DFT results

interstitial H near the interface of HfO2 on In-terminated InAs(001), 0.8 Å into the amorphous HfO2 from interface 1, the upper cation-terminated (001) face of InAs against HfO2, bonded to 1 O at charge +1, bonded to 1 Hf + 1 In at charge -1 by HSE06 (remark: one site in one model; one charge is only metastable; this method missed its lab check) → (+1/-1) charge transition level above the VBM of InAs 1.32 eV, depth of the (+1/-1) level below the InAs conduction band minimum -1.08 eV, (+1/-1) charge transition level above the VBM of amorphous HfO2 3.75 eV, CTL (+1/-1) depth below the a-HfO2 CBM 1.81 eV
As vacancy with added F near the interface of Al2O3 on InAs(001) terminated by In, 2.0 Å into the InAs from interface 1, the upper cation-terminated (001) face of InAs against Al2O3 by TASK (remark: one site in one model; a metastable level in HSE06; includes a wider rearrangement of the stack; its depth differs with its charge; the same calculation in HSE06 missed its lab check) → (+1/0) charge transition level above the VBM of InAs 0.15 eV